First-principles data

crystal  symmetry  system  method  cell parameter a [Å]  length of lattice vector c [Å]  ρ_calc [g cm⁻³]  ⟨dNN⟩ [Å]  minimum first-shell coordination distance d_min of S [Å]  distance from S to its farthest first-shell neighbor [Å]
Ba2ZrVS6  P-3m1  +0.75% biaxial strain in the (11-20) plane  GGA-PBE  6.897  5.957  4.146  2.612  2.410  2.549